DFT results

Crystal; Symmetry; Functional; Result
La2Ru5B4; Fmmm, #69; DFT (r2SCAN); bulk modulus B 179 GPa
Ti3B4; Immm, #71; DFT (r2SCAN); volume per atom 10 Å^3/atom